First-principles data

[HSE12s] YNi2SiGe [Pma2], 2 + 2 superlattice: theoretical band gap Eg = 0.0 eV